Within TM, the (11-20) facet of As2 Ga3 In1 N2 (space group P3m1, #156) (7.2 Å thick film) is found to have an E_vac − E_VBM of 4.91 eV. The (001) facet of scandium(III) telluride (Sc2Te3) (space group Fddd, #70) (12.2 Å thick film) was studied in r2SCAN meta-GGA, where its surface energy γ equals 0.36 J/m^2. Within r2SCAN meta-GGA, a neutral H interstitial in ordered Ga0.875Al0.125P (space group Pm, #6) (supercell size: 32 atoms) is found to have a total spin moment m_s of the cell of 1 Bohr magnetons and a maximum spin magnetic moment on a single atom of 0.077 Bohr magnetons. Within r2SCAN+rVV10, a neutral Te antisite on the I site in a sheet of Co1 I1 Te1 (supercell size: 36 atoms) (remark: doubtful: the moment doesn't fit the electron count, so bands are partly filled on this k-mesh) is found to have a calculated energy separation between the highest filled and lowest empty states of 0.000 eV. Within r2SCAN-L, substitutional Bi on the Pt site in Cl2 Pt1 Te1 (space group P21/m, #11) (1 of 8 replaced) (remark: doubtful: it includes the strain energy of another functional's geometry) is found to have a ΔE_sub of 0.20 eV. Within DFT (PBEsol), Li3 O4 U1 (space group I4/mmm, #139) is found to have a unit cell dimension a of 4.442 Å, a unit-cell edge length c of 8.377 Å, a ρ_calc of 6.486 g cm⁻³, a mean nearest-neighbour (NN) spacing of 2.071 Å and a shortest nearest-neighbor distance of 2.002 Å. Within r2SCAN meta-GGA, substitutional Ru on the Sn site in tin disulfide (SnS2) (space group I41/amd, #141) (1 of 8 replaced) is found to have a total spin moment m_s of the cell of 2 Bohr magnetons and a maximum spin magnetic moment on a single atom of 1.263 Bohr magnetons. Within r2SCAN meta-GGA, the (110) facet of ordered Ta0.625Nb0.375 (space group P4/mmm, #123) (9.3 Å thick film) is found to have an E_vac − E_F of 4.74 eV. A neutral missing Co atom in Co1 Hf1 In5 (space group P4/mmm, #123) (28-atom cell, chemical potentials of the pure elements) was studied in SevenNet-0 (machine-learned potential), where its energy of formation equals 0.18 eV. A neutral missing Tl atom in Cl6 Li1 Sb1 Tl2 (space group C2/m, #12) (30-atom cell, chemical potentials of the pure elements) was studied in r2SCAN meta-GGA, where its energy of formation equals 2.39 eV. The (0001) surface of Ca3WN3 (space group P63/m) (7.5 Å film) was studied in DFT-LDA (remark: doubtful: it includes the strain energy of another functional's geometry), where its surface energy γ equals 0.91 J/m^2. Ru1 Se8 Ta3 (space group Cm, #8) was studied in optB88-vdW, where its density of electronic states g(E) within roughly 0.4 eV on either side of the Fermi level equals 0.457 states/eV per atom.